First-principles data

At the PBEsol level, trigonal B₂Sb₆Ti₉V (P312) shows a calculated electronic band gap of 0.00 eV. According to HSEsol, tetragonal AlCaFO₄Sr₂ (P4/mbm) has a calculated electronic band gap of 6.30 eV.